DFT results

1. BiSbSe3 (Pmn21): r2SCAN+D4 electron effective mass 0.34 m₀
2. SnGe4Se3Te2 (Cm), neutral Sn_Te (3-fold site), supercell of 30 atoms: HSE calculated max. energy gap near E_F 0.351 eV, calculated energy separation between the highest filled and lowest empty states 0.000 eV